Crystal, Symmetry, System, Theory, Calculated bandgap [eV], experiment
Nb3Se5Cl7, P21/m, on the r2SCAN+rVV10 structure, G₀W₀@HSE06, 2.55, "band gap = 1.49 eV (monoclinic, 300 K)"